Ti3AlC(001)/monoclinic HfO2(001)/Ti3AlC(001), O atom (bonded to 1 Al at 1.90 Å, 2 Hf at 2.05 to 2.17 Å and 1 Ti at 2.33 Å; 1.6 Å into the monoclinic HfO2(001) from the electrode's outer plane) in a stack by PBEsol ΔSCF on r²SCAN geometries (remark: atoms' shifts narrowly missed their lab check; one small model of the interface; the stack's own moments are left out; the shift's zero is unsure by a few tenths of an eV) => core-level O 1s binding-energy shift (relative to the mean line 3 to 5.5 Å from the metal in the monoclinic HfO2(001)) -0.09 eV, initial-state part of the O 1s shift (relative to the mean line 3 to 5.5 Å from the metal in the monoclinic HfO2(001)) 0.26 eV, final-state (screening) part of the O 1s shift (relative to the mean line 3 to 5.5 Å from the metal in the monoclinic HfO2(001)) -0.35 eV
non-polar orthorhombic (Pbcn) Hf0.5Zr0.5O2 with W on 12.5% of the cation sites and charge-compensating vacancies on 6.25% of the cation sites, zero external stress, random alloy modelled by one Zr14Hf12W4O64 SQS by r²SCAN+rVV10 => effective coordination number of O 2.7, mean bond length of O 2.063 Å
amorphous indium gallium zinc oxide with an atomic ratio of In:Ga:Zn = 1:1:2, O atom (bonded to 1 Ga and 3 Zn; 3.42 Å from the defect) at interstitial H (charge -1; as a hydroxyl; nearest metals Zn at 2.3 Å, Zn at 2.4 Å, In at 2.5 Å, Zn at 2.8 Å and Zn at 3.1 Å) by HSE06 on r²SCAN geometries (remark: such values missed their lab check; a learned potential made the glass; metals trap two of the electrons, and in HSE06 such forms are almost never as stable as charge +1) => quadrupole coupling C_Q of ¹⁷O 2.17 MHz
the reaction SiH3N(C(CH3)(NCH(CH3)2))(CH(CH3)2)* → iPr-amd* + SiH3* on Co(0001), iPr-amd: N,N'-diisopropylacetamidinate by r²SCAN+rVV10//rev-vdW-DF2 (remark: the same calculation in rev-vdW-DF2 missed its lab check; the path may rise further; it probably has a faster way to split; only an estimate, as no saddle converged; further bonds break past the saddle) => activation barrier from the adsorbed reactant 0.24 eV, energy of the transition state relative to the gas-phase reactant -0.46 eV
amorphous InGaZnO4 of low density (4.75 g/cm³), O atom (bonded to 2 In, 1 Ga and 1 Zn; 3.48 Å from the defect) at interstitial H (charge -1; as H on metal; nearest metals In at 1.9 Å, In at 1.9 Å, Ga at 3.2 Å, Ga at 3.2 Å and Zn at 3.3 Å) by LAK on r²SCAN geometries (remark: such values missed their lab check; a learned potential made the glass; usually not the lowest form at this charge; includes a lasting rearrangement of the glass) => quadrupole coupling C_Q of ¹⁷O -2.08 MHz
rebonded SB step model of otherwise clean Si(001)-(2 × 1), reaction H* + H* → H2(g) (recombinative desorption) at the two atoms of the upper terrace's last dimer (Si-H and Ge-H), periodic surface cell, 4.73 nm² by rev-vdW-DF2//r²SCAN+rVV10 (remark: not checked against measurements; a structure isn't fully relaxed; includes a rearrangement after desorption; its electronic state is in doubt; other bonds change too; the steps were kept buckled, though a level form with spins is lower in some methods) => desorption energy of the gaseous product -0.16 eV
cubic Nb3Al (Pm-3n, no. 223), off-center substitutional O at the Nb site by r²SCAN + defect scattering theory (remark: not checked against measurements; the lattice has imaginary phonons in one or more functionals; may not be converged with the cell's size; may depend on the cell's size) => residual resistivity in the dilute limit 54.5 μΩ cm per at.%
conversion of HCl and In(OH)2(NH2)(H2O) to NH3 and InCl(OH)2(H2O) in an aqueous medium, 1 M in pure H2O, no dissociation, no explicit solvent waters by ωB97M-V/SMD//B3LYP-D4 (remark: checked against only a few measurements) => Gibbs energy of reaction at 25 °C -55.4 kJ/mol, electronic energy of reaction -58.9 kJ/mol